Computed values

With r2SCAN+U, we obtain for KMnBr3 (No. 62) a heat of formation of -1.6 eV per atom.

With DFT (r2SCAN), we obtain for MnRhIr (No. 44) a ρ of 14.02 g/cm³, a ΔE vs. competing phases of 91 meV atom⁻¹, a cohesive energy of the solid of 5.49 eV per atom and a total DOS at the Fermi energy of 1.05 per eV per atom.

Calculations on La2NiH6 (P21/m) with hybrid DFT (HSE06) yield a calculated direct gap E_g^dir of 1.49 eV.

With DFT-PBE, we obtain for hexagonal Li3P (P63/mmc) a heat of formation of -0.7 eV per atom.